crystal	case	functional	remark	result
Sn_Ga near the a-HfO₂/a-InGaZnO₄ interface	1.1 Å into the amorphous InGaZnO4 from interface 1, at a site bonded to 5 O, Fermi level at the VBM of amorphous InGaZnO4, against grey Sn and α-Ga	HISS	one site in one model; a lower state of another sort isn't counted; a hybrid's energy for a metal is a doubtful reference; not checked against measurements	formation energy (charge +1) -2.12 eV
vacancy on the Si site near the SiO₂-on-4H-SiC(11̄00) interface	5.6 Å into the 4H-SiC from interface 2, at a site bonded to 4 C, Fermi level at the VBM of 4H-SiC, against Si	HISS	one site in one model; the defect moves or rebonds away from this site; not checked against measurements	formation energy (charge +2) 4.08 eV; formation energy (charge +1) 5.54 eV; formation energy (charge 0) 7.97 eV
a Si vacancy near the interface of Al2O3 on Si(001)	1.8 Å into the Si from interface 2, the lower (001) face of Si against Al2O3, at a site bonded to 4 Si, Fermi level at the VBM of Si, against Si	HSE	one site in one model; the defect moves or rebonds away from this site; includes a wider rearrangement of the stack; not checked against measurements	formation energy (charge 0) 1.75 eV
W vacancy near the interface of amorphous HfO₂ on monolayer WS₂	3.1 Å into the monolayer WS2 from interface 2, at a site bonded to 6 S, Fermi level at the VBM of monolayer WS2, against bcc W	HSE06+D3(BJ)	one site in one model; the carrier is trapped on other atoms nearby; a hybrid's energy for a metal is a doubtful reference; not checked against measurements	formation energy (charge -1) 8.34 eV; formation energy (charge -2) 9.61 eV; formation energy (charge -3) 11.41 eV
CHOH(ads) on Ir(111) with an initial acetylacetonate coverage of 3.1 per nm²	1.61 nm² cell, acac: acetylacetonate	rev-vdW-DF2	this method missed its lab check on clean surfaces; the layer rearranges into a lower form than its reference; the layer has a lower arrangement that the search missed; the search may have missed a lower arrangement of the layer	formation energy (against CH4(g), H2O(g) and H2(g)) 1.90 eV
MoBr adsorbed on Mo(110) precovered with 6.2 Br per nm²	1.12 nm² cell	optB88-vdW//rev-vdW-DF2	the same calculation in rev-vdW-DF2 missed its lab check on clean surfaces; an adsorbed state may be short-lived	formation energy (against Mo(s), HBr(g) and H2(g)) -0.27 eV; change in adsorption energy from the clean surface (positive if weaker) 0.81 eV
CH₂NCH₂/Pt(111)	-	rev-vdW-DF2	this method missed its lab check	formation energy (against CH4(g), NH3(g) and H2(g)) 1.96 eV
O vacancy near the a-SiO₂/monolayer-MoS₂ interface	molecular O₂ reference state, Fermi level at Ev of the MoS₂ monolayer, site bonded to 2 Si lying 4.1 Å into amorphous SiO₂ from interface 1	HSE06+D3(BJ)	one site in one model; includes a wider rearrangement of the stack; not checked against measurements	formation energy (charge +2) 6.11 eV